Simulation summary

## NaCuH$_{2}$S$_{2}$ [Pccm, orthorhombic]
PBE+D3(BJ) results
remark: doubtful: it relaxed to a cell whose proportions differ from the given one's by over 8%
cell volume per atom: 15 Å³/atom

## zinc-blende Si$_{0.5}$Ge$_{0.5}$ [F$\bar{4}$3m, cubic], ε$_{biax}$ = +0.75% in the (001) plane
DFT-PBEsol results
ρ: 3.901 g/cc
average nearest-neighbor distance: 2.406 Å
minimum first-shell coordination distance d$_{min}$ of Si: 2.406 Å
longest center-to-vertex distance in the Si coordination polyhedron: 2.406 Å
strain along the (001) plane normal: -0.571 %

## Au4InSb [F-43m], at 2 GPa
SCAN results
cell volume per atom: 20 Å³/atom

## Co4GeSi3 [Pm]
DFT-PBE results
ρ: 6.729 g/cc
average nearest-neighbor distance: 2.299 Å
cell parameter a: 5.391 Å
b lattice parameter: 2.968 Å
length of lattice vector c: 6.054 Å
conventional unit cell angle β: 90.12 degrees